DFT results

MnFe3PtNi3 (Imm2), +0.5% isotropic strain within the (001) plane | vdW-DF2 | theoretical energy band gap: 0.00 eV
Ni3Te4 (R-3m), at 20 GPa | HISS | theoretical energy band gap: 0.00 eV
Cr2NbWN4 (P3m1), +0.8% isotropic strain within the (0001) plane | PBEsol+DMFT | theoretical energy band gap: 0.00 eV
Co3Pd2Ni (Imma) | DFT-PBEsol (remark: doubtful: it relaxed to a cell whose proportions differ from the given one's by over 8%) | theoretical energy band gap: 0.00 eV